DFT results

V_O defect in amorphous In-Ga-Zn oxide, In/Ga/Zn = 1/3/2, 168-atom sample no. 6 by DFT-HSE06 (remark: a learned potential made the glass; not checked against measurements) -> long-range E_m from the lowest-energy site in the +2 charge state 1.70 eV
oxygen vacancy point defect in non-crystalline InGaZnO4, 168-atom sample no. 8 by HSE06 (relaxed in HSE06) (remark: a learned potential made the glass; not checked against measurements; corrected for the glass's own relaxation; a lower path may be missing) -> long-range E_m from the lowest-energy site in the +2 charge state 1.52 eV
oxygen vacancy point defect in non-crystalline Ga2O3, 180-atom sample no. 3 by DFT-HSE06 (remark: a learned potential made the glass; not checked against measurements) -> long-range E_m from the lowest-energy site in the +2 charge state 1.55 eV
H_i defect in amorphous In-Ga-Zn oxide, cation ratio In:Ga:Zn = 1:1:2, 162-atom sample no. 8 by DD-PBE0 (remark: a learned potential made the glass; the activation energy is too high, to judge by measurements) -> long-range E_m from the lowest-energy site in the +1 charge state 1.13 eV
interstitial H in amorphous In-Ga-Zn oxide (In:Ga:Zn = 1:1:4), 156-atom sample no. 6 by DFT-HSE06 (remark: a learned potential made the glass; the activation energy is too high, to judge by measurements) -> long-range E_m from the lowest-energy site in the +1 charge state 1.25 eV
an O vacancy in amorphous In-Ga-Zn oxide (In:Ga:Zn = 3:1:2), 168-atom sample no. 2 by HISS (remark: a learned potential made the glass; not checked against measurements) -> long-range E_m from the lowest-energy site in the +2 charge state 1.37 eV
hydrogen interstitial defect in a-In-Ga-O, In/Ga = 1/1, 180-atom sample no. 6 by DFT-HSE06 (remark: a learned potential made the glass; the activation energy is too high, to judge by measurements) -> long-range E_m from the lowest-energy site in the +1 charge state 1.50 eV
V_O defect in amorphous In-Ga-Zn oxide, In/Ga/Zn = 5/1/6, 162-atom sample no. 2 by DFT-HSE06 (remark: a learned potential made the glass; not checked against measurements; corrected for the glass's own relaxation) -> long-range E_m from the lowest-energy site in the +2 charge state 1.58 eV